First-principles data

| crystal | symmetry | method | theoretical bandgap [eV] |
|---|---|---|---|
| K2BaPbBi2 | Pmc21, no. 26 | HSE06 | 0.30 |
| K2CaZnAs2 | Ibam, no. 72 | HSE06 | 1.59 |
| RbNa8Ga3P6 | Pnma | HSE06 | 1.44 |
| Cs2NiP2 | Cmcm, no. 63 | HSE06 | 1.59 |
| Ca4V2O9 | P-3c1, no. 165 | HSE06 | 3.65 |
| CaCo2Ge2 | I4/mmm, no. 139 | HSE06 | 0.00 |
| CaAg6Sn2 | P4/mmm | HSE06 | 0.00 |
| Ca2HfTiN4 | P2/m, no. 10 | r²SCAN | 0.47 |